formula  space group  functional  result
ordered Hg$_{0.5}$Zn$_{0.5}$Se  Cm  r2SCAN+rVV10  Zn–Se nearest-neighbor distance 2.43 Å; Hg–Se nearest-neighbor distance 2.65 Å
spinel CdFe2O4  Fd-3m  r2SCAN+U  Fe–O nearest-neighbor distance 2.04 Å; Cd–O nearest-neighbor distance 2.15 Å
MgCl$_2$·H$_2$O  Pnma  r2SCAN+rVV10  O–H nearest-neighbor distance 0.97 Å; Mg–O nearest-neighbor distance 1.99 Å; H–Cl nearest-neighbor distance 2.22 Å; Mg–Cl nearest-neighbor distance 2.48 Å
Sc2SiS  R-3m  DFT-r2SCAN  Sc–S nearest-neighbor distance 2.68 Å; Sc–Si nearest-neighbor distance 2.68 Å
cubic BaCl$_2$  -  r2SCAN+rVV10  Ba–Cl nearest-neighbor distance 3.16 Å
CrSnIrO6  P42nm  r2SCAN+U  Ir–O nearest-neighbor distance 1.94 Å; Cr–O nearest-neighbor distance 1.97 Å; Sn–O nearest-neighbor distance 2.04 Å
Ga$_2$Se$_5$  I4/m  r2SCAN+rVV10  Ga–Se nearest-neighbor distance 2.43 Å; distance between nearest selenium atoms 2.67 Å
Ta$_2$C  Pbcn  DFT-r2SCAN  Ta–C nearest-neighbor distance 2.17 Å
KPb2I5  I4/mcm  r2SCAN+rVV10  Pb–I nearest-neighbor distance 3.14 Å; K–I nearest-neighbor distance 3.76 Å
PdSb2S4  P21/c  r2SCAN+rVV10  Pd–S nearest-neighbor distance 2.33 Å; Sb–S nearest-neighbor distance 2.50 Å
NiMnP  P-62m  DFT-r2SCAN  Ni–P nearest-neighbor distance 2.24 Å; Mn–P nearest-neighbor distance 2.37 Å
RhAg$_6$F$_{12}$  R-3  DFT-r2SCAN  Rh–F nearest-neighbor distance 1.95 Å; Ag–F nearest-neighbor distance 2.16 Å
In$_2$MgGeN$_4$  I-42m  DFT-r2SCAN  Ge–N nearest-neighbor distance 1.88 Å; Mg–N nearest-neighbor distance 2.12 Å; In–N nearest-neighbor distance 2.15 Å
Ba2Sb2O7  Imma  DFT-r2SCAN  Sb–O nearest-neighbor distance 1.90 Å; Ba–O nearest-neighbor distance 2.52 Å
AgCaPO$_4$  Cmcm  DFT-r2SCAN  P–O nearest-neighbor distance 1.53 Å; Ca–O nearest-neighbor distance 2.31 Å; Ag–O nearest-neighbor distance 2.34 Å
In$_2$Ni$_3$Se$_2$ shandite  -  DFT-r2SCAN  Ni–Se nearest-neighbor distance 2.27 Å; Ni–In nearest-neighbor distance 2.71 Å
BaAu2GeSe4  I222  r2SCAN+rVV10  Ge–Se nearest-neighbor distance 2.38 Å; Au–Se nearest-neighbor distance 2.45 Å; Ba–Se nearest-neighbor distance 3.38 Å
BaGeB2S6  P1  DFT-r2SCAN  B–S nearest-neighbor distance 1.91 Å; Ge–S nearest-neighbor distance 2.20 Å; Ba–S nearest-neighbor distance 3.27 Å
MoBaO$_4$  I4$_1$/amd  DFT-r2SCAN  Mo–O nearest-neighbor distance 1.77 Å; Ba–O nearest-neighbor distance 2.71 Å
TiLa$_3$P$_5$  P6$_3$/mcm  DFT-r2SCAN  Ti–P nearest-neighbor distance 2.54 Å; distance between nearest phosphorus atoms 2.89 Å; La–P nearest-neighbor distance 2.92 Å
Ce$_2$NCl$_3$  Ibam  r2SCAN+U  Ce–N nearest-neighbor distance 2.33 Å; Ce–Cl nearest-neighbor distance 2.87 Å
Al$_8$Cr$_5$  R3m  DFT-r2SCAN  Cr–Al nearest-neighbor distance 2.57 Å
IrSc$_3$C$_4$  C2/m  DFT-r2SCAN  distance between nearest carbon atoms 1.44 Å; Ir–C nearest-neighbor distance 2.17 Å; Sc–C nearest-neighbor distance 2.33 Å
Zr$_2$O$_9$As$_2$  C2/m  DFT-r2SCAN  As–O nearest-neighbor distance 1.65 Å; Zr–O nearest-neighbor distance 2.01 Å